First-principles data

TiCo2Al (110) surface in P4/mmm, 4.1 Å thick film | PBEsol | specific surface energy: 2.10 J/m²
Sr2RuNbO6 (100) surface in I4/m, 11.1 Å thick film | RPBE (remark: doubtful: it includes the strain energy of another functional's geometry) | specific surface energy: 1.10 J/m²
NiSi2 in Fm-3m, (110) surface, 15.2 Å film | revPBE (remark: doubtful: it includes the strain energy of another functional's geometry) | specific surface energy: 0.97 J/m²
NiAs-type VP in P63/mmc, (10-10) surface, 10.9 Å film | PET-OMat-S (machine-learned potential) | specific surface energy: 1.59 J/m²